gaseous Ge(dmamp)⁻, triplet, rearranged, anion of: (1-dimethylamino-2-methyl-2-propoxo)germanium
functional: PBE0-D3(BJ)//ωB97X-D3(BJ)
electronic energy difference (singlet minus triplet): 0.54 eV

the reaction Al(C2H5)2I* → Al(C2H5)2* + I* on Al-terminated θ-CuAl2(001)
functional: r2SCAN+rVV10//rev-vdW-DF2
remark: the same calculation in rev-vdW-DF2 missed its lab check
activation energy (Ea) relative to the adsorbed reactant state: 0.23 eV
transition-state energy referenced to the vapor-phase reactant: -1.42 eV

TiN(111)/Ir(111) contact (Ti-terminated rock-salt TiN, fcc Ir), stacking from bottom to top, 13:16 coincidence cell, strain ≤ 0.4%, close-packed rows rotated by 14° from one crystal to the next
functional: GGA-PBEsol
remark: the same calculation in r2SCAN missed its lab check; an idealized interface
interfacial work of adhesion between the TiN underlayer and the Ir overlayer: 5.96 J m-2

AlAs, H(i) center, charge -1, C2v symmetry, atom: the defect's H, with 2 Al as neighbours
functional: r²SCAN
remark: the cell may be too small
ωE (stiffest axis, all other atoms clamped): 1126 cm-1
Einstein wavenumber along the intermediate principal axis (all other atoms fixed): 1020 cm-1
lowest vibrational wavenumber from the single-atom partial Hessian (all other atoms frozen): 795 cm-1

amorphous In-Ga-Zn oxide (In:Ga:Zn = 4:2:3), Ga atom (bonded to 4 O; 2.70 Å from the defect) at interstitial H (charge +1; as a hydroxyl; nearest metals In at 2.7 Å, Ga at 2.7 Å, In at 2.8 Å, In at 2.8 Å and Ga at 3.2 Å)
functional: HSE06 on r2SCAN geometries
remark: such values missed their lab check; a learned potential made the glass
C_Q(⁷¹Ga): 10.2 MHz

elementary step CH3OH* + F* → CH3O* + HF* on Mo(111)
functional: rev-vdW-DF2
remark: this method missed its lab check; a lower minimum lies just before the saddle
activation barrier with respect to the separately adsorbed reactants: 0.40 eV

vapor-phase elimination of atomic Cl from YCl2Br to give YClBr
functional: ωB97M-V//ωB97X-D3(BJ)
remark: not checked against measurements
bond dissociation energy at 0 K: 5.35 eV

diamond cubic Si (Fd-3m), Sn on Si's site next to a vacancy of Si, in its lowest form at each charge
functional: HSE
remark: the spin is unsure
(−1/0) defect level above the top of the valence band: 0.70 eV
d(ET − EV)/dp, 0/-1 level: -4 meV/GPa
linear pressure coefficient of E_CBM − ε(0/-1): -14 meV/GPa

substitutional Mg (on Si) at the (011) twin interface in Strukturbericht C54 TiSi2, 0.88 solute atoms per square nanometre, a-axis shortest, c-axis longest
functional: r2SCAN + Landauer transport
remark: this method missed its lab check on pure metals' clean boundaries; the solute hardly binds there; the solute's site lies off the boundary plane; may not be converged
added area-specific resistance vs. the undoped boundary: 0.15 fΩ m²
areal resistance: 0.977 fΩ m²
mean electron reflectivity: 37.4 %
specific Landauer conductance (per unit area): 0.3829 ×10¹⁵ S/m²

polar orthorhombic (Pca21) HfO2 with Ca on 3.12% of the cation sites and compensating vacancies on 1.56% of the O sites, (111) film at +2% biaxial strain, one quasi-random Hf31CaO63 cell
functional: HSE06 on r2SCAN+rVV10 geometries
remark: not checked against measurements
computed Eg (counting any defect levels): 5.2 eV

amorphous In-Ga-Zn oxide (In:Ga:Zn = 1:3:2), Zn atom (neighbours O at 1.89, 1.92 and 2.09 Å; nearest metal Ga at 2.92 Å; 2.3 Å from the defect) at an O vacancy (charge +1; the missing O was bonded to 2 In and 2 Zn; nearest metals In at 1.9 Å, In at 2.3 Å, Zn at 2.3 Å, Zn at 2.4 Å and Zn at 3.4 Å)
functional: HSE06 on r2SCAN geometries
remark: not checked against measurements; a learned potential made the glass; the isotropic part lacks core polarization; this form is never the stable one in HSE06
isotropic HFCC of ⁶⁷Zn: 71.7 MHz
principal ⁶⁷Zn hyperfine coupling constant of smallest magnitude: 67.6 MHz
⁶⁷Zn hyperfine principal value (intermediate in magnitude): 69.4 MHz
largest-magnitude ⁶⁷Zn A-tensor principal component: 78.1 MHz

third transition state in the aqueous cleavage of the Si-N bond of Si(NH2)2F-NHSiH3 (a cluster model of silicon nitride) by acid hydrolysis with H3O⁺, 4 further explicit waters, etchant at 1 mol/L, associative path; at this point: H transfer
functional: ωB97M-V/SMD//B3LYP-D4
Wiberg bond order between the central Si and the leaving N: 0.61
central Si atomic charge (IAO): 1.82 e
IAO charge on the leaving N: -1.09 e